Calculated properties

Task: estimate the LDA result for GeSi3TiZr in C2, No. 5 ((001) biaxial strain, ε = +2%).
Answer: density of states within about 0.2 eV of the Fermi level 0.350 states/eV per atom, energy relative to the unstrained cell 10.85 meV/atom and mean in-plane stress, positive in tension 5.827 GPa

Task: estimate the r2SCAN result for AsCaFe2P in P3m1, No. 156 (at a pressure of 4 GPa).
Answer: density of states within about 0.2 eV of the Fermi level 0.620 states/eV per atom, spin polarisation near the Fermi level -13.76 % and largest spin moment on one atom 2.440 μB

Q: What does PBEsol give for Al2CuIr in P4/mmm, No. 123?
A: The density of states within about 0.2 eV of the Fermi level is 0.374 states/eV per atom, the mean Fermi velocity is 6.779 10⁵ m/s, the shear modulus (Hill average) is 49.97 GPa, the Young's modulus (Hill average) is 137.7 GPa, the elastic constant C11 is 309.5 GPa and the elastic constant C12 is 82.80 GPa.

Task: estimate the r2SCAN+rVV10 result for C5Si4Ta in P3m1, No. 156 (under biaxial strain of +1.5% in the (0001) plane, other dimensions fixed).
Answer: density of states within about 0.2 eV of the Fermi level 0.238 states/eV per atom

Q: What does TPSS give for PtPdGeSi in P21/m?
A: The density of states within about 0.2 eV of the Fermi level is 0.269 states/eV per atom.

Q: What does WC give for AlCoMoTi in Pmmm, No. 47 ((010) biaxial strain, ε = +1.5%)?
A: The density of states within about 0.2 eV of the Fermi level is 1.068 states/eV per atom, the mean Fermi velocity is 3.060 10⁵ m/s, the energy relative to the unstrained cell is 5.298 meV/atom and the mean in-plane stress, positive in tension is 4.279 GPa.

Task: estimate the LDA result for ordered Hf0.5Zr0.5C in P4/mmm, No. 123 (uniaxially strained by -4.5% along [100], zero transverse strain).
Answer: density of states within about 0.2 eV of the Fermi level 0.137 states/eV per atom, energy relative to the unstrained cell 42.47 meV/atom and uniaxial stress, positive in tension -25.45 GPa

Q: What does PBEsol give for CoOPdSe in R3m, No. 160 (uniaxially strained by +1.5% along [0001], zero transverse strain)?
A: The density of states within about 0.2 eV of the Fermi level is 0.785 states/eV per atom, the mean Fermi velocity is 1.892 10⁵ m/s, the energy relative to the unstrained cell is 3.863 meV/atom and the uniaxial stress, positive in tension is 5.779 GPa.